First-principles data

Compound & Case & Method & Energy difference ΔE with respect to the unstrained lattice [meV per atom] & Average in-plane stress (σ_xx + σ_yy)/2 (tensile > 0) [GPa] \\
\hline
stannite-type Cu2HgSnS4 & -0.75% biaxial strain in the (001) plane & r²SCAN+SOC & 0.540 & -0.545 \\